Computed values

1. InGaS₂Se (No. 8), (010) face, slab thickness = 3.8 Å: LDA electron affinity 4.00 eV
2. LuSbI₆ (No. 5), free-standing 2D crystal, 1L: rVV10 ionization potential (IP) 6.34 eV
3. bismuth tin oxide (Bi₁₂SnO₂₀) (No. 197), Se atom occupying an O lattice site (SeO) (3-fold site), 1 out of 20: LDA (remark: doubtful: it includes the strain energy of another functional's geometry) substitution energy E_sub 2.58 eV
4. intermetallic AgAl₆ (No. 166), (11-20) face, slab thickness = 7.2 Å: r²SCAN surface formation energy 1.01 J/m^2
5. zirconium tantalum carbide (ZrTa₄C₃) (No. 194), Hf atom occupying a Zr lattice site (HfZr), with 25% hafnium: r²SCAN a 3.137 Å, lattice constant c 25.66 Å, mean dopant–neighbour distance over the 12 closest atoms 3.130 Å, volume change per atom -0.209 %
6. Pb₂SnSeTe₂ (No. 156), neutral antisite Se on the Te sublattice (SeTe) (next to 3 Pb and 3 Sn), 24-atom host supercell, chemical potentials taken from the elemental phases: PET-OMat-S (machine-learned potential) E_f -0.25 eV
7. intermetallic CaY₃, (0001)-cut slab, thickness ≈ 11 Å, indexed as {0001} in the underlying hexagonal cell: GGA-PBEsol work function 3.18 eV
8. lithium gallium oxide (No. 122), (110) face, slab thickness = 6.3 Å: HSE06 electron affinity 2.95 eV
9. intermetallic V₃Mo₄ (No. 139), (100) face, slab thickness = 7.6 Å: r²SCAN+SOC density of states within about 0.2 eV of the Fermi energy 0.904 states/eV per atom
10. intermetallic Sr₂PtCd₃Al₄ (No. 115): PET-MAD-S 1.6 (machine-learned potential) volume per atom 22.9 Å³ per atom
11. manganese bismuth oxide (MnBiO₄) (No. 141), (110) face, slab thickness = 7.7 Å: GGA-PBEsol magnetization M 0.33 μB per atom
12. MoSi2-type Ti₂Pd, As atom occupying a Ti lattice site (AsTi), 1 out of 18: r²SCAN density of states within about 0.4 eV of the Fermi energy 0.746 states/eV per atom
13. Ag4Cu3 (C2/m): r²SCAN+D4 volume per atom 14.6 Å³ per atom
14. CdPSe₂S, free-standing 2D crystal: HSE06 computed max. energy gap near E_F 2.584 eV, computed E_gap (HOMO-LUMO) 2.584 eV
15. Nb4VRu3 (Cmmm): PET-OMat-S (machine-learned potential) incompressibility 219 GPa
16. TiP₂O₆F₂ (No. 164): HSE06+D3 computed electronic band gap 4.13 eV